amorphous B39H35N26 at 1.960 g/cm³ | r²SCAN+rVV10 (remark: a learned potential made the glass; this method failed its lab check; its conductivities tend to be low) | Allen-Feldman thermal conductivity at 600 K: 1.48 W m⁻¹ K⁻¹
a-ZnO-In2O3 (molar ratio 74.2:25.8) | r²SCAN+rVV10 (remark: a learned potential made the glass; this method failed its lab check; its conductivities tend to be low) | Allen-Feldman thermal conductivity at 100 K: 0.458 W m⁻¹ K⁻¹ | Allen-Feldman thermal conductivity at 150 K: 0.586 W m⁻¹ K⁻¹ | Allen-Feldman thermal conductivity at 200 K: 0.673 W m⁻¹ K⁻¹ | Allen-Feldman thermal conductivity at 250 K: 0.731 W m⁻¹ K⁻¹ | Allen-Feldman thermal conductivity at 400 K: 0.816 W m⁻¹ K⁻¹ | Allen-Feldman thermal conductivity at 500 K: 0.841 W m⁻¹ K⁻¹
a-Se53As33S14 | r²SCAN+rVV10 (remark: a learned potential made the glass; this method failed its lab check; its conductivities tend to be low) | Allen-Feldman thermal conductivity at 600 K: 0.152 W m⁻¹ K⁻¹
a-Se68Ge18Ga14 | r²SCAN+rVV10 (remark: a learned potential made the glass; this method failed its lab check; its conductivities tend to be low) | Allen-Feldman thermal conductivity at 100 K: 0.139 W m⁻¹ K⁻¹ | Allen-Feldman thermal conductivity at 150 K: 0.149 W m⁻¹ K⁻¹ | Allen-Feldman thermal conductivity at 200 K: 0.153 W m⁻¹ K⁻¹ | Allen-Feldman thermal conductivity at 250 K: 0.155 W m⁻¹ K⁻¹ | Allen-Feldman thermal conductivity at 400 K: 0.158 W m⁻¹ K⁻¹ | Allen-Feldman thermal conductivity at 500 K: 0.159 W m⁻¹ K⁻¹
a-Si0.93Mg0.07O0.96N0.64 | r²SCAN+rVV10 (remark: a learned potential made the glass; this method failed its lab check; its conductivities tend to be low) | Allen-Feldman thermal conductivity at 600 K: 1.31 W m⁻¹ K⁻¹
a-Ga2O3-In2O3-SnO2 (molar ratio 38.7:22.6:38.7) | r²SCAN+rVV10 (remark: a learned potential made the glass; this method failed its lab check; its conductivities tend to be low) | Allen-Feldman thermal conductivity at 600 K: 0.959 W m⁻¹ K⁻¹
a-Te47Ga27Se21Ge5 | r²SCAN+rVV10 (remark: a learned potential made the glass; this method failed its lab check; its conductivities tend to be low) | Allen-Feldman thermal conductivity at 600 K: 0.141 W m⁻¹ K⁻¹
amorphous Sb26Ge18Se56 | r²SCAN+rVV10 (remark: a learned potential made the glass; this method failed its lab check; its conductivities tend to be low) | Allen-Feldman thermal conductivity at 100 K: 0.142 W m⁻¹ K⁻¹ | Allen-Feldman thermal conductivity at 150 K: 0.150 W m⁻¹ K⁻¹ | Allen-Feldman thermal conductivity at 200 K: 0.153 W m⁻¹ K⁻¹ | Allen-Feldman thermal conductivity at 250 K: 0.155 W m⁻¹ K⁻¹ | Allen-Feldman thermal conductivity at 400 K: 0.157 W m⁻¹ K⁻¹ | Allen-Feldman thermal conductivity at 500 K: 0.158 W m⁻¹ K⁻¹